First-principles data

| compound | space group | case | measured | theory | remark | electron band mass [m0] |
|---|---|---|---|---|---|---|
| PbCl2 | Fm-3m | on the lattice of BaCl2 | - | optB88-vdW | - | 0.55 |
| zinc blende Si0.5Ge0.5 | F-43m | +0.5% biaxial strain in the (001) plane | - | LDA | - | 0.27 |
| ordered In0.25Al0.75As | R3m | - | - | LDA | doubtful | 0.08 |
| sphalerite-type CdTe | - | -1% uniaxial strain along [111] | unstrained CdTe (F-43m): electron mass = 0.11 m_e (density-of-states) | revTPSS | - | 0.07 |
| CdPbSe2 | P-4m2 | - | - | GGA-PBEsol | - | 0.29 |
| B3Sb2As | Imm2 | - | - | GGA-PBEsol | - | 0.30 |
| diamond (C) | - | +1.6% biaxial strain in the (001) plane, other dimensions held | unstrained C (diamond, Fd-3m): electron mass = 0.386 m_e (single crystal, conductivity, time-resolved cyclotron resonance) | SCC-DFTB (tight binding) | - | 0.39 |
| antifluorite Li2Se | Fm-3m | at 1.5 GPa | - | GGA-PBEsol | - | 0.36 |
| Sr2ZnAs2 | I4/mmm | - | - | r²SCAN | doubtful | 0.46 |
| 2H-AgCoO2 | P63/mmc | - | - | GLLB-SC | - | 0.62 |
| ordered Mg0.5Zn0.5O | P-4m2 | +1.6% biaxial strain in the (100) plane | - | GGA-PBE | - | 0.26 |
| ordered CdS0.5Se0.5 | P-4m2 | +2% uniaxial strain along [001] | - | WC | - | 0.07 |
| zinc-blende GaP | F-43m | +1.2% biaxial strain in the (001) plane | unstrained GaP (zincblende, F-43m): electron mass = 0.35 m_e (X minimum) | GGA-PBEsol | - | 0.31 |
| perovskite KTaO3 | - | -3.6% biaxial strain in the (001) plane, other dimensions held | unstrained KTaO3 (perovskite, Pm-3m): electron mass = 0.8 m_e (density-of-states, Seebeck coefficient) | GGA-PBEsol | - | 0.36 |
| 3C-SiC | - | +3% biaxial strain in the (110) plane | unstrained SiC (3C, F-43m): electron mass = 0.32 m_e (conductivity) | GGA-PBE | - | 0.30 |
| HgMg2S3 | P3m1 | - | - | LDA | - | 0.15 |
| rock salt MgO | - | +1.6% uniaxial strain along [001], other dimensions held | - | rev-vdW-DF2 | - | 0.34 |
| w-BN | P63mc | - | - | GLLB-SC | - | 0.43 |
| wurtzite AlN | P63mc | - | - | AM05 | - | 0.30 |
| B2PSb | R3m | - | - | GGA-PBEsol | doubtful: the gap is so narrow that the bands may be inverted | 0.31 |
| Al4P3N | R3m | - | - | r²SCAN | - | 0.23 |
| zinc-blende BP | F-43m | at 6 GPa | BP (zincblende, F-43m) at ambient pressure: electron mass = 0.67 m_e (300 K) | GLLB-SC | - | 0.31 |
| Al3P2As | I-4m2 | on the lattice of Ga3P2As | - | GGA-PBE | doubtful | 0.33 |
| Al3PSb2 | P3m1 | - | - | GGA-PBEsol | doubtful: the gap is so narrow that the bands may be inverted | 0.14 |
| ScAgS2 | P3m1 | - | - | SCAN | - | 0.93 |
| KLiTe | P4/nmm | - | - | GGA-PBEsol | - | 0.24 |
| ordered In0.25Ga0.75P | P-4m2 | - | - | r2SCAN+D3(BJ) | doubtful | 0.21 |
| GeC | R-3m | +1% uniaxial strain along [1-100] | - | LDA | doubtful | 0.30 |
| c-BAs | - | +3% biaxial strain in the (001) plane | - | LDA (VWN) | - | 0.31 |
| Ca3NSb | Pm-3m | -0.8% uniaxial strain along [001] | - | TASK | - | 0.26 |
| antifluorite Na2O | - | - | - | PBE+D3 | - | 0.33 |
| NaNGeO | R3m | - | - | GGA-PBEsol | - | 0.29 |